DFT results

amorphous InGaZnO_x (In/Ga/Zn molar ratio 10/1/1), O atom (neighbours In at 2.13 Å (which has 6 O), In at 2.16 Å (6 O), In at 2.28 Å (6 O), In at 2.30 Å (6 O)), defect-free, quenched sample 6, 1 eV broadening, energy scale calibrated to ZnO's measured peak; r²SCAN with half a core hole (remark: such values missed their lab check; a learned potential made the glass); onset energy of the oxygen K-edge NEXAFS spectrum at the 0.25 Mb level: 531.22 eV; intensity-weighted mean energy of the O K-edge absorption (528–548 eV): 538.23 eV; O K-edge XANES peak energy (peak 1 of 3): 533.3 eV; energy of the 2nd of 3 maxima in the oxygen K-edge X-ray absorption spectrum: 537.8 eV; O K-edge XANES peak position (peak 3 of 3): 539.7 eV